We ran DD-r2SCAN on an O$_{\mathrm{i}}$-Mg$_{\mathrm{Si}}$ pair in 4H-silicon carbide (charge-state-specific ground-state geometry) (remark: not checked against measurements) and found that its min eig(P$_{ij}$), elastic dipole tensor, q = -2, E$_{F}$ − E$_{VBM}$ = 0 (positive for expansion) is 15.4 eV, its intermediate principal value of the elastic dipole tensor (positive = expansive) for charge state -2, Fermi level at the VBM is 24.4 eV and its P$_{1}$ in the -2 charge state for E$_{F}$ = E$_{v}$ (elastic dipole principal values ordered P$_{1}$ ≥ P$_{2}$ ≥ P$_{3}$, positive for dilatation of the crystal) is 36.8 eV.
We ran HSEsol on the point defect Ga$_{\mathrm{In}}$ in bixbyite indium oxide (Ia$\bar{3}$, no. 206) (charge-state-specific ground-state geometry) (remark: the supercell may bias an open shell's anisotropy; not checked against measurements) and found that its min eig(P$_{ij}$), elastic dipole tensor, q = +1, E$_{F}$ − E$_{VBM}$ = 0 (positive for expansion) is -9.8 eV, its intermediate principal value of the elastic dipole tensor (positive = expansive) for charge state +1, Fermi level at the VBM is -7.6 eV and its P$_{1}$ in the +1 charge state for E$_{F}$ = E$_{v}$ (elastic dipole principal values ordered P$_{1}$ ≥ P$_{2}$ ≥ P$_{3}$, positive for dilatation of the crystal) is -4.8 eV.
We ran DFT-r2SCAN on a H$_{\mathrm{i}}$-Nb$_{\mathrm{Zr}}$ pair in m-zirconia (charge-state-specific ground-state geometry) (remark: the supercell may bias an open shell's anisotropy; not checked against measurements) and found that its min eig(P$_{ij}$), elastic dipole tensor, q = +1, E$_{F}$ − E$_{VBM}$ = 0 (positive for expansion) is -5.4 eV, its intermediate principal value of the elastic dipole tensor (positive = expansive) for charge state +1, Fermi level at the VBM is -3.0 eV and its P$_{1}$ in the +1 charge state for E$_{F}$ = E$_{v}$ (elastic dipole principal values ordered P$_{1}$ ≥ P$_{2}$ ≥ P$_{3}$, positive for dilatation of the crystal) is 1.7 eV.
When a V$_{\mathrm{O}}$-Si$_{\mathrm{Ge}}$ pair in rutile germanium dioxide (P4$_{2}$/mnm, no. 136) (charge-state-specific ground-state geometry) is calculated with DFT-HSE06 (remark: not checked against measurements), the min eig(P$_{ij}$), elastic dipole tensor, q = +2, E$_{F}$ − E$_{VBM}$ = 0 (positive for expansion) is -10.4 eV, the intermediate principal value of the elastic dipole tensor (positive = expansive) for charge state +2, Fermi level at the VBM is -3.0 eV and the P$_{1}$ in the +2 charge state for E$_{F}$ = E$_{v}$ (elastic dipole principal values ordered P$_{1}$ ≥ P$_{2}$ ≥ P$_{3}$, positive for dilatation of the crystal) is 10.6 eV.
When C on Si's site next to Hf on Si's site in α-quartz SiO2 (P3221) (in its lowest form at each charge) is calculated with DFT-r2SCAN (remark: not checked against measurements), the lowest eigenvalue of the elastic dipole tensor in charge state 0 (positive for lattice expansion) is -6.4 eV, the intermediate eigenvalue of the elastic dipole tensor in charge state 0 (positive for lattice expansion) is -1.4 eV and the P$_{1}$ in the 0 charge state (elastic dipole principal values ordered P$_{1}$ ≥ P$_{2}$ ≥ P$_{3}$, positive for dilatation of the crystal) is 6.1 eV.
We ran DD-r2SCAN on Si on As's site next to a vacancy of B in cubic BAs (F-43m) (in its lowest form at each charge) (remark: not checked against measurements) and found that its lowest eigenvalue of the elastic dipole tensor in charge state 0 (positive for lattice expansion) is -5.2 eV, its intermediate eigenvalue of the elastic dipole tensor in charge state 0 (positive for lattice expansion) is 0.2 eV and its P$_{1}$ in the 0 charge state (elastic dipole principal values ordered P$_{1}$ ≥ P$_{2}$ ≥ P$_{3}$, positive for dilatation of the crystal) is 0.2 eV.
We ran DFT-r2SCAN on a V$_{\mathrm{Ga}}$-Cd$_{\mathrm{Ga}}$ pair in cubic gallium phosphide (charge-state-specific ground-state geometry) (remark: not checked against measurements) and found that its min eig(P$_{ij}$), elastic dipole tensor, q = -2, E$_{F}$ − E$_{VBM}$ = 0 (positive for expansion) is -21.1 eV, its intermediate principal value of the elastic dipole tensor (positive = expansive) for charge state -2, Fermi level at the VBM is 0.6 eV and its P$_{1}$ in the -2 charge state for E$_{F}$ = E$_{v}$ (elastic dipole principal values ordered P$_{1}$ ≥ P$_{2}$ ≥ P$_{3}$, positive for dilatation of the crystal) is 2.3 eV.
When Hf on Al's site next to Hf on Al's site in α-Al2O3 (R-3c) (in its lowest form at each charge) is calculated with DD-r2SCAN (remark: the supercell may bias an open shell's anisotropy; not checked against measurements), the min eig(P$_{ij}$), elastic dipole tensor, q = -1, E$_{F}$ − E$_{VBM}$ = 0 (positive for expansion) is 32.2 eV, the intermediate principal value of the elastic dipole tensor (positive = expansive) for charge state -1, Fermi level at the VBM is 43.3 eV and the P$_{1}$ in the -1 charge state for E$_{F}$ = E$_{v}$ (elastic dipole principal values ordered P$_{1}$ ≥ P$_{2}$ ≥ P$_{3}$, positive for dilatation of the crystal) is 56.2 eV.
When a Mg$_{\mathrm{Ga}}$-Cl$_{\mathrm{O}}$ pair in β-gallium oxide (charge-state-specific ground-state geometry) is calculated with DFT-HSE06 (remark: the supercell may bias an open shell's anisotropy; not checked against measurements), the min eig(P$_{ij}$), elastic dipole tensor, q = +1, E$_{F}$ − E$_{VBM}$ = 0 (positive for expansion) is 12.0 eV, the intermediate principal value of the elastic dipole tensor (positive = expansive) for charge state +1, Fermi level at the VBM is 15.0 eV and the P$_{1}$ in the +1 charge state for E$_{F}$ = E$_{v}$ (elastic dipole principal values ordered P$_{1}$ ≥ P$_{2}$ ≥ P$_{3}$, positive for dilatation of the crystal) is 19.9 eV.
We ran DFT-r2SCAN on interstitial Ca in anatase TiO2 (I41/amd) (in the lowest form on its migration path) (remark: a rival form or path lies close; not checked against measurements) and found that its min eig(P$_{ij}$), elastic dipole tensor, q = +2, E$_{F}$ − E$_{VBM}$ = 0 (positive for expansion) is 8.3 eV, its intermediate principal value of the elastic dipole tensor (positive = expansive) for charge state +2, Fermi level at the VBM is 17.0 eV and its P$_{1}$ in the +2 charge state for E$_{F}$ = E$_{v}$ (elastic dipole principal values ordered P$_{1}$ ≥ P$_{2}$ ≥ P$_{3}$, positive for dilatation of the crystal) is 33.8 eV.
We ran DFT-r2SCAN on the point defect As$_{\mathrm{Se}}$ in zinc blende ZnSe (F$\bar{4}$3m, no. 216) (charge-state-specific ground-state geometry) (remark: the spin is unsure; not checked against measurements) and found that its min eig(P$_{ij}$), elastic dipole tensor, q = +1, E$_{F}$ − E$_{VBM}$ = 0 (positive for expansion) is 2.0 eV, its intermediate principal value of the elastic dipole tensor (positive = expansive) for charge state +1, Fermi level at the VBM is 9.0 eV and its P$_{1}$ in the +1 charge state for E$_{F}$ = E$_{v}$ (elastic dipole principal values ordered P$_{1}$ ≥ P$_{2}$ ≥ P$_{3}$, positive for dilatation of the crystal) is 11.0 eV.
We ran DFT-HSE06 on Ti on Si's site next to interstitial H in β-Si3N4 (P63/m) (in its lowest form at each charge) (remark: not checked against measurements) and found that its min eig(P$_{ij}$), elastic dipole tensor, q = -1, E$_{F}$ − E$_{VBM}$ = 0 (positive for expansion) is 8.8 eV, its intermediate principal value of the elastic dipole tensor (positive = expansive) for charge state -1, Fermi level at the VBM is 16.3 eV and its P$_{1}$ in the -1 charge state for E$_{F}$ = E$_{v}$ (elastic dipole principal values ordered P$_{1}$ ≥ P$_{2}$ ≥ P$_{3}$, positive for dilatation of the crystal) is 21.5 eV.
We ran DD-r2SCAN on an Y$_{\mathrm{Hf}}$-N$_{\mathrm{O}}$ pair in hafnium silicate (I4$_{1}$/amd, no. 141) (charge-state-specific ground-state geometry) (remark: the supercell may bias an open shell's anisotropy; not checked against measurements) and found that its lowest eigenvalue of the elastic dipole tensor in charge state 0 (positive for lattice expansion) is 13.7 eV, its intermediate eigenvalue of the elastic dipole tensor in charge state 0 (positive for lattice expansion) is 17.8 eV and its P$_{1}$ in the 0 charge state (elastic dipole principal values ordered P$_{1}$ ≥ P$_{2}$ ≥ P$_{3}$, positive for dilatation of the crystal) is 21.6 eV.
When C on O's site next to Sc on Hf's site in HfZrO4 (Pc) (an ordered alloy, in its lowest form at each charge) is calculated with DD-r2SCAN (remark: not checked against measurements), the min eig(P$_{ij}$), elastic dipole tensor, q = -1, E$_{F}$ − E$_{VBM}$ = 0 (positive for expansion) is -1.9 eV, the intermediate principal value of the elastic dipole tensor (positive = expansive) for charge state -1, Fermi level at the VBM is 15.6 eV and the P$_{1}$ in the -1 charge state for E$_{F}$ = E$_{v}$ (elastic dipole principal values ordered P$_{1}$ ≥ P$_{2}$ ≥ P$_{3}$, positive for dilatation of the crystal) is 17.5 eV.
When In on P's site in zinc-blende InP (F-43m) (in its lowest form at each charge) is calculated with DD-r2SCAN, the min eig(P$_{ij}$), elastic dipole tensor, q = -1, E$_{F}$ − E$_{VBM}$ = 0 (positive for expansion) is 4.3 eV, the intermediate principal value of the elastic dipole tensor (positive = expansive) for charge state -1, Fermi level at the VBM is 10.6 eV and the P$_{1}$ in the -1 charge state for E$_{F}$ = E$_{v}$ (elastic dipole principal values ordered P$_{1}$ ≥ P$_{2}$ ≥ P$_{3}$, positive for dilatation of the crystal) is 10.6 eV.
When a Ge$_{\mathrm{Ga}}$-Fe$_{\mathrm{Ga}}$ pair in α-gallium nitride (charge-state-specific ground-state geometry) is calculated with DFT-HSE06 (remark: not checked against measurements), the min eig(P$_{ij}$), elastic dipole tensor, q = +1, E$_{F}$ − E$_{VBM}$ = 0 (positive for expansion) is -1.6 eV, the intermediate principal value of the elastic dipole tensor (positive = expansive) for charge state +1, Fermi level at the VBM is 0.9 eV and the P$_{1}$ in the +1 charge state for E$_{F}$ = E$_{v}$ (elastic dipole principal values ordered P$_{1}$ ≥ P$_{2}$ ≥ P$_{3}$, positive for dilatation of the crystal) is 1.2 eV.
We ran DD-r2SCAN on a V$_{\mathrm{N}}$-Mg$_{\mathrm{B}}$ pair in c-boron nitride (charge-state-specific ground-state geometry) (remark: not checked against measurements) and found that its lowest eigenvalue of the elastic dipole tensor in charge state 0 (positive for lattice expansion) is 12.2 eV, its intermediate eigenvalue of the elastic dipole tensor in charge state 0 (positive for lattice expansion) is 16.1 eV and its P$_{1}$ in the 0 charge state (elastic dipole principal values ordered P$_{1}$ ≥ P$_{2}$ ≥ P$_{3}$, positive for dilatation of the crystal) is 16.1 eV.
When Y on Hf's site next to interstitial H in monoclinic HfO2 (P21/c) (in its lowest form at each charge) is calculated with HSEsol (remark: not checked against measurements), the lowest eigenvalue of the elastic dipole tensor in charge state 0 (positive for lattice expansion) is 5.3 eV, the intermediate eigenvalue of the elastic dipole tensor in charge state 0 (positive for lattice expansion) is 9.4 eV and the P$_{1}$ in the 0 charge state (elastic dipole principal values ordered P$_{1}$ ≥ P$_{2}$ ≥ P$_{3}$, positive for dilatation of the crystal) is 14.3 eV.
When a V$_{\mathrm{Ge}}$-S$_{\mathrm{Ge}}$ pair in diamond-cubic germanium (charge-state-specific ground-state geometry) is calculated with DFT-HSE06, the min eig(P$_{ij}$), elastic dipole tensor, q = -1, E$_{F}$ − E$_{VBM}$ = 0 (positive for expansion) is -15.1 eV, the intermediate principal value of the elastic dipole tensor (positive = expansive) for charge state -1, Fermi level at the VBM is -6.3 eV and the P$_{1}$ in the -1 charge state for E$_{F}$ = E$_{v}$ (elastic dipole principal values ordered P$_{1}$ ≥ P$_{2}$ ≥ P$_{3}$, positive for dilatation of the crystal) is -1.3 eV.
We ran DFT-PBEsol on Se on As's site next to a vacancy of As in zinc-blende GaAs (F-43m) (in the lowest form on its migration path) (remark: a rival form or path lies close; the same calculation in r2SCAN missed its lab check) and found that its min eig(P$_{ij}$), elastic dipole tensor, q = -2, E$_{F}$ − E$_{VBM}$ = 0 (positive for expansion) is -13.3 eV, its intermediate principal value of the elastic dipole tensor (positive = expansive) for charge state -2, Fermi level at the VBM is -1.8 eV and its P$_{1}$ in the -2 charge state for E$_{F}$ = E$_{v}$ (elastic dipole principal values ordered P$_{1}$ ≥ P$_{2}$ ≥ P$_{3}$, positive for dilatation of the crystal) is -0.2 eV.
We ran DFT-PBEsol on interstitial Mn in ZrSiO4 (I41/amd) (in the lowest form on its migration path) (remark: the supercell may bias an open shell's anisotropy; not checked against measurements) and found that its lowest eigenvalue of the elastic dipole tensor in charge state 0 (positive for lattice expansion) is 9.9 eV, its intermediate eigenvalue of the elastic dipole tensor in charge state 0 (positive for lattice expansion) is 12.7 eV and its P$_{1}$ in the 0 charge state (elastic dipole principal values ordered P$_{1}$ ≥ P$_{2}$ ≥ P$_{3}$, positive for dilatation of the crystal) is 17.5 eV.
We ran DFT-r2SCAN on a Zn$_{\mathrm{Al}}$-Hf$_{\mathrm{Al}}$ pair in wurtzite aluminum nitride (P6$_{3}$mc, no. 186) (charge-state-specific ground-state geometry) (remark: not checked against measurements) and found that its lowest eigenvalue of the elastic dipole tensor in charge state 0 (positive for lattice expansion) is 11.2 eV, its intermediate eigenvalue of the elastic dipole tensor in charge state 0 (positive for lattice expansion) is 16.5 eV and its P$_{1}$ in the 0 charge state (elastic dipole principal values ordered P$_{1}$ ≥ P$_{2}$ ≥ P$_{3}$, positive for dilatation of the crystal) is 17.2 eV.
We ran DFT-r2SCAN on the point defect S$_{\mathrm{i}}$ in bromellite (beryllium oxide) (lowest-energy structure on the migration pathway) (remark: a rival form or path lies close; not checked against measurements) and found that its min eig(P$_{ij}$), elastic dipole tensor, q = +2, E$_{F}$ − E$_{VBM}$ = 0 (positive for expansion) is 22.8 eV, its intermediate principal value of the elastic dipole tensor (positive = expansive) for charge state +2, Fermi level at the VBM is 24.8 eV and its P$_{1}$ in the +2 charge state for E$_{F}$ = E$_{v}$ (elastic dipole principal values ordered P$_{1}$ ≥ P$_{2}$ ≥ P$_{3}$, positive for dilatation of the crystal) is 39.2 eV.
When an Y$_{\mathrm{La}}$-Y$_{\mathrm{La}}$ pair in hexagonal lanthanum oxide (charge-state-specific ground-state geometry) is calculated with DD-r2SCAN (remark: the supercell may bias an open shell's anisotropy; not checked against measurements), the min eig(P$_{ij}$), elastic dipole tensor, q = -1, E$_{F}$ − E$_{VBM}$ = 0 (positive for expansion) is -9.8 eV, the intermediate principal value of the elastic dipole tensor (positive = expansive) for charge state -1, Fermi level at the VBM is -9.0 eV and the P$_{1}$ in the -1 charge state for E$_{F}$ = E$_{v}$ (elastic dipole principal values ordered P$_{1}$ ≥ P$_{2}$ ≥ P$_{3}$, positive for dilatation of the crystal) is -8.0 eV.